When fluorinated bixbyite In2O3(111), with 3.4 bridging F per nm², after replacing 3.4 O per nm² by 2 F each (cell area 1.78 nm²) is calculated with RPBE//r2SCAN+rVV10 (remark: a rebuilt layer, which a real surface needn't reach), the E_vac(modified) − E_vac(unmodified), each relative to the potential deep in the slab is 0.31 eV.
We ran r2SCAN on an O atom (bonded to 1 In, 1 Ga and 1 Zn; 3.89 Å from the defect) at an O vacancy holding one H (charge +1; as H on metal; the missing O was bonded to 1 In, 1 Ga and 2 Zn; nearest metals Zn at 1.8 Å, In at 2.2 Å, Zn at 2.3 Å, Zn at 3.0 Å and Ga at 3.1 Å) in a-InGaZnO4 model prepared by cooling at 3 K/ps (remark: such values missed their lab check; a learned potential made the glass) and found that its ¹⁷O NMR quadrupolar coupling parameter C_Q is 5.03 MHz and its EFG tensor asymmetry is 0.65.
When the electron-induced heterolytic cleavage BH(OH2) → B(OH2)⁺ + H⁻ in the gas phase is calculated with B2GP-PLYP-D3(BJ)//ωB97X-D3(BJ) (remark: not checked against measurements; a structure keeps a stray imaginary mode; the neutral has a lower form), the thermochemical threshold at 0 K is 9.29 eV.
When oxygen vacancy (V_O) close to the interface between amorphous HfO2 and amorphous InGaZn4O7 (at a depth of 4.3 Å in amorphous HfO2 from interface 1, 3-fold coordinated by Hf) is calculated with HSE06 (remark: one site in one model; shallow levels aren't counted; a lower structure may be missing), the equilibrium charge state over the entire bandgap of amorphous InGaZn4O7 is 2 e.